Simulation summary

Formula  Symmetry  Functional  Spontaneous magnetization [T]
CsK2Mo3F12  R-3m  r2SCAN+U  0.10